Calculated properties

WIr on Si(110)
functional: r2SCAN with HSE06 band edges
remark: this method failed its lab check
Schottky barrier to the conduction band: 0.50 eV
Schottky barrier to the valence band: 0.62 eV